DFT results

1. Sr2CaZn3Sn4 (space group C222), Ba substituting for Sr, 1 in 6: optPBE-vdW density of states within about 0.4 eV of the Fermi level 0.298 states/eV per atom
2. Zn2Si2Bi3Sb (space group P1): PBEsol calculated band gap 0.00 eV
3. La5Sn3O (space group P63/mcm): HSE06 density of states within about 0.4 eV of the Fermi level 0.403 states/eV per atom
4. Sr2AgZn (space group P4/mmm), (110) surface plane, 5.4 Å film: r2SCAN surface energy 0.55 J/m²
5. RbSb2Se4 (space group P-1), (001) surface, 9.3 Å film: HISS+SOC calculated band gap 2.59 eV
6. Ta4W5 (space group I4/mmm): PBEsol calculated band gap 0.00 eV
7. MgAg5Ga6 (space group C2/m): PBEsol (remark: without LO-TO splitting) top optical phonon 260 cm⁻¹
8. TiFe2Al5 (space group I4/mmm), (100) surface, 7.8 Å film: r2SCAN mean distance to the nearest neighbour 2.567 Å, distance between the film's outermost nuclei 5.941 Å, shortest distance between two atoms 2.415 Å
9. TaNb4Cu4Si4 (space group I4/m), Fe on the Cu site, 1 in 8: HSE06 density of states within about 0.4 eV of the Fermi level 0.259 states/eV per atom, spin polarisation near the Fermi level -6.35 %, net spin moment of the cell 3.069 μB, largest spin moment on one atom 2.883 μB
10. Zr2Al3 (space group Fdd2), (100) surface, 11.9 Å film: r2SCAN+rVV10 density of states within about 0.2 eV of the Fermi level 0.601 states/eV per atom
11. NiAu2Zn (space group P4mm), (110) surface plane, 4.0 Å film: SG4 (remark: doubtful) density of states within about 0.2 eV of the Fermi level 0.592 states/eV per atom
12. YTlSSe (space group P63mc): SevenNet-0 (machine-learned potential) volume 28.1 Å³ per atom